Calculated properties

PET-OMat-S (machine-learned potential) predicts that AgAl₃Pr (No. 107) has a ΔE_f of -0.43 eV per atom.